First-principles data

| formula | space group | system | functional | remark | substitution energy E$_{sub}$ [eV] |
|---|---|---|---|---|---|
| AuCuCs$_2$Cl$_6$ | I4/mmm, tetragonal | Cl-site Se (Se$_{\mathrm{Cl}}$) (next to 1 Au), site fraction 1/18 | PBEsol | - | 2.0 |
| HfTi3Mo4C8 | P-1 | Si substituting for C (site 2 of 3), 1 in 24 | HSE06 | doubtful: the cell isn't fully relaxed | 2.7 |
| face-centered cubic Pd | - | substitutional Nb (Nb$_{\mathrm{Pd}}$), site fraction 1/27 | HSE06 | - | -3.9 |
| Pb$_7$Se$_2$Te$_5$ | P$\bar{1}$, triclinic | Pb-site Sn (Sn$_{\mathrm{Pb}}$) (site 1 of 4), site fraction 1/14 | PBEsol | - | 0.2 |
| Rb2Cu2HfTe4 | C222 | Bi substituting for Te, 1 in 16 | r2SCAN | - | 2.0 |
| Sc$_5$S$_7$ | C2/m, monoclinic | S-site Se (Se$_{\mathrm{S}}$) (site 4 of 4), site fraction 1/21 | PBEsol | - | 0.6 |
| IrRuTaMg | F$\bar{4}$3m, cubic | Mg-site Al (Al$_{\mathrm{Mg}}$), site fraction 1/8 | HSE06 | doubtful: it includes the strain energy of another functional's geometry | -0.6 |
| V$_2$Mo$_2$S$_5$Te$_3$ | Cm, monoclinic | Te-site Sb (Sb$_{\mathrm{Te}}$) (site 3 of 3), site fraction 1/6 | BEEF-vdW | doubtful: it includes the strain energy of another functional's geometry | 0.4 |
| HfCu$_2$Se$_2$Te | P$\bar{1}$, triclinic | Se-site I (I$_{\mathrm{Se}}$) (next to 3 Cu and 1 Hf), site fraction 1/8 | r²SCAN+D3(BJ)-ATM | - | 1.0 |
| Sn$_3$Ca$_9$O$_2$ | P$\bar{3}$m1, trigonal | Ca-site Mg (Mg$_{\mathrm{Ca}}$) (14-fold site), site fraction 1/18 | HSE06 | - | 1.2 |
| Ga$_6$Tb | P4/nbm, tetragonal | Ga-site Si (Si$_{\mathrm{Ga}}$) (5-fold site), site fraction 1/24 | PET-OMat-S (machine-learned potential) | - | 0.4 |
| ZnPd$_4$Sr$_2$P$_3$ | P$\bar{4}$m2, tetragonal | Pd-site Cu (Cu$_{\mathrm{Pd}}$) (site 1 of 3), site fraction 1/16 | r²SCAN+rVV10 | - | 0.5 |
| SnGe$_6$ | Imm2, orthorhombic | Ge-site Al (Al$_{\mathrm{Ge}}$) (site 2 of 7), site fraction 1/24 | PET-OMat-S (machine-learned potential) | - | 0.1 |
| FeZrBr6 | C2/m | S substituting for Br (site 2 of 2), 1 in 24 | HSE06 | doubtful: it includes the strain energy of another functional's geometry | 2.3 |
| CsLiHgSe2 | Cmme | In substituting for Hg, 1 in 6 | vdW-DF3-opt2 | doubtful: it includes the strain energy of another functional's geometry | 0.9 |
| Al$_2$NiTi | P3m1, trigonal | Ni-site Zn (Zn$_{\mathrm{Ni}}$), site fraction 1/9 | PBEsol | - | 0.8 |
| Mn$_4$CrW | F$\bar{4}$3m, cubic | W-site Mo (Mo$_{\mathrm{W}}$), site fraction 1/4 | HSE06 | - | 0.1 |
| InFe$_7$N$_2$ | Fm$\bar{3}$m, cubic | In-site Si (Si$_{\mathrm{In}}$), site fraction 1/4 | r2SCAN | - | -0.3 |
| PdTl$_2$Cl$_3$Br | Amm2, orthorhombic | Tl-site Zn (Zn$_{\mathrm{Tl}}$), site fraction 1/8 | HSE06 | doubtful: it includes the strain energy of another functional's geometry | 1.8 |
| Ga$_2$In$_4$AsSb$_5$ | P3m1, trigonal | In-site Hg (Hg$_{\mathrm{In}}$) (site 2 of 4), site fraction 1/12 | HSE06 | doubtful: it includes the strain energy of another functional's geometry | 0.8 |
| SnScO$_2$ | R$\bar{3}$m, rhombohedral | Sn-site Mn (Mn$_{\mathrm{Sn}}$), site fraction 1/7 | HSE06 | doubtful | -1.1 |
| ordered AlP$_{0.25}$As$_{0.75}$ | P$\bar{4}$m2, tetragonal | Al-site Cd (Cd$_{\mathrm{Al}}$) (next to 4 As), site fraction 1/16 | r2SCAN | - | 1.7 |
| SnS | P21/m | Se substituting for S, 1 in 16 | HSE06 | doubtful: it includes the strain energy of another functional's geometry | 0.0 |
| Sc2Ni5Cu5 | Pmmm | Ti substituting for Sc (next to 10 Cu and 8 Ni), 1 in 4 | SCAN+rVV10 | doubtful: it includes the strain energy of another functional's geometry | 1.5 |